Simulation summary

r2SCAN predicts that TiSiO4 (#3) (-3.6% uniaxial strain along [010], other dimensions held) (remark: doubtful) has a directional harmonic mean hole mass ⟨1/mh*⟩⁻¹ of 2.288 mₑ. PBE gives wurtzite AlN (#186) (-2.4% uniaxial strain along [11-20]) a directional harmonic mean hole mass ⟨1/mh*⟩⁻¹ of 0.747 mₑ. PBEsol+D3(BJ) gives ordered Ge1.5SnSi0.5N4 (#6) (+3% uniaxial strain along [100], other dimensions held) (remark: doubtful) a directional harmonic mean hole mass ⟨1/mh*⟩⁻¹ of 3.394 mₑ. BLYP+D3(BJ) gives KLaSiS4 (P21/m) (-1% uniaxial strain along [100]) (remark: doubtful) a directional harmonic mean hole mass ⟨1/mh*⟩⁻¹ of 0.739 mₑ. PBEsol gives Sn3Sr2BaO9 (#123) (-1.6% biaxial strain in the (001) plane) a directional harmonic mean hole mass ⟨1/mh*⟩⁻¹ of 1.358 mₑ, an elastic strain energy of 8.130 meV per atom and an average in-plane stress (σxx + σyy)/2 (tensile > 0) of -5.879 GPa. PBEsol predicts that ordered CuAl0.5Ga0.5O2 (#149) (remark: doubtful) has a directional harmonic mean hole mass ⟨1/mh*⟩⁻¹ of 3.889 mₑ. PBE predicts that AlIn2Cu3O6 (#164) (remark: doubtful) has a directional harmonic mean hole mass ⟨1/mh*⟩⁻¹ of 1.208 mₑ. PBEsol predicts that Lu2ZnO4 (#139) has a directional harmonic mean hole mass ⟨1/mh*⟩⁻¹ of 0.700 mₑ. RPBE gives Y2InN3 (I4/mmm) a directional harmonic mean hole mass ⟨1/mh*⟩⁻¹ of 0.368 mₑ. PBE predicts that PbZr2Sr3O9 (#123) has a directional harmonic mean hole mass ⟨1/mh*⟩⁻¹ of 1.378 mₑ. PW91 gives Ti2HfSiO8 (#12) (+2% biaxial strain in the (001) plane) a directional harmonic mean hole mass ⟨1/mh*⟩⁻¹ of 2.329 mₑ. optB88-vdW predicts that Cd10SSe9 (Cm) has a directional harmonic mean hole mass ⟨1/mh*⟩⁻¹ of 0.156 mₑ. PBE predicts that ordered LiTa0.5Nb0.5O3 (#83) (remark: doubtful) has a directional harmonic mean hole mass ⟨1/mh*⟩⁻¹ of 1.793 mₑ. r2SCAN predicts that Zn4SeTe3 (P-4m2) has a directional harmonic mean hole mass ⟨1/mh*⟩⁻¹ of 0.247 mₑ. LDA gives MnBiS3 (#12) (+1.5% biaxial strain in the (010) plane) a directional harmonic mean hole mass ⟨1/mh*⟩⁻¹ of 0.701 mₑ and a largest local magnetic moment (spin contribution) of 2.926 μ_B. r2SCAN gives thortveitite-type Mg2As2O7 (+2% uniaxial strain along [100], other dimensions held) (remark: doubtful) a directional harmonic mean hole mass ⟨1/mh*⟩⁻¹ of 2.645 mₑ. r2SCAN gives HfZrGe2O8 (C2/m) (remark: doubtful) a directional harmonic mean hole mass ⟨1/mh*⟩⁻¹ of 1.298 mₑ. PBEsol predicts that SnGe2O6 (#21) (on the lattice of SnSi2O6) (remark: doubtful) has a directional harmonic mean hole mass ⟨1/mh*⟩⁻¹ of 3.200 mₑ. PBEsol gives ilmenite-type MnNiO3 (R-3) (-0.8% biaxial strain in the (11-20) plane) (remark: doubtful) a directional harmonic mean hole mass ⟨1/mh*⟩⁻¹ of 1.410 mₑ. mBJ predicts that InLuLa2O6 (#146) (remark: doubtful) has a directional harmonic mean hole mass ⟨1/mh*⟩⁻¹ of 2.702 mₑ. GFN1-xTB (tight binding) predicts that ordered Ge0.25Si0.75C (#156) (-0.75% uniaxial strain along [0001]) has a directional harmonic mean hole mass ⟨1/mh*⟩⁻¹ of 2.644 mₑ, an elastic strain energy of 0.801 meV per atom and a uniaxial stress σ (positive in tension) of -3.014 GPa. rev-vdW-DF2 gives ordered W0.5Mo0.5S0.5Se1.5 (#156) (+4.5% shear strain between [1-100] and [11-20]) a directional harmonic mean hole mass ⟨1/mh*⟩⁻¹ of 0.903 mₑ, an elastic strain energy of 9.576 meV per atom and a τ_shear of 3.422 GPa. PBEsol predicts that β-Y2Si2O7 (#12) has a directional harmonic mean hole mass ⟨1/mh*⟩⁻¹ of 2.489 mₑ. PBEsol predicts that GaAl2As3 (Imm2) (+3% biaxial strain in the (001) plane) has a directional harmonic mean hole mass ⟨1/mh*⟩⁻¹ of 0.152 mₑ, an elastic strain energy of 13.07 meV per atom and an average in-plane stress (σxx + σyy)/2 (tensile > 0) of 2.959 GPa. PBE predicts that Al4N3F3 (C2) (-1% biaxial strain in the (001) plane) has a directional harmonic mean hole mass ⟨1/mh*⟩⁻¹ of 1.913 mₑ, an elastic strain energy of 3.136 meV per atom and an average in-plane stress (σxx + σyy)/2 (tensile > 0) of -3.385 GPa. AM05 predicts that Na2GeO3 (#36) (at 15 GPa) has a directional harmonic mean hole mass ⟨1/mh*⟩⁻¹ of 2.955 mₑ. vdW-DF-cx predicts that PbGeO2 (#129) has a directional harmonic mean hole mass ⟨1/mh*⟩⁻¹ of 0.928 mₑ, a second-order elastic constant C11 of 85.33 GPa, a second-order elastic constant C12 of 85.30 GPa, a second-order elastic constant C13 of 17.80 GPa and a second-order elastic constant C33 of 32.11 GPa. PBEsol predicts that InGaAl2P4 (Pm) (-0.75% uniaxial strain along [010]) has a directional harmonic mean hole mass ⟨1/mh*⟩⁻¹ of 0.359 mₑ, an elastic strain energy of 0.461 meV per atom and a uniaxial stress σ (positive in tension) of -0.882 GPa. PBE+D3(BJ) gives BiNa2SbO6 (#146) (+0.5% biaxial strain in the (0001) plane) (remark: doubtful) a directional harmonic mean hole mass ⟨1/mh*⟩⁻¹ of 5.564 mₑ. LDA gives KSbO3 (R-3) (remark: doubtful) a directional harmonic mean hole mass ⟨1/mh*⟩⁻¹ of 3.930 mₑ. r2SCAN predicts that HfSO5 (#62) (remark: doubtful) has a directional harmonic mean hole mass ⟨1/mh*⟩⁻¹ of 1.639 mₑ. r2SCAN predicts that Ga4PAs3 (Amm2) (+1.5% biaxial strain in the (001) plane) has a directional harmonic mean hole mass ⟨1/mh*⟩⁻¹ of 0.136 mₑ, an elastic strain energy of 3.932 meV per atom and an average in-plane stress (σxx + σyy)/2 (tensile > 0) of 1.864 GPa.